Calculated properties

| Compound | Space group | Case | Functional | Specific surface energy [J m-2] |
|---|---|---|---|---|
| Mg4SeTe3 | R3m | (11-20) surface, 4.5 Å film | HSE06 | 0.3 |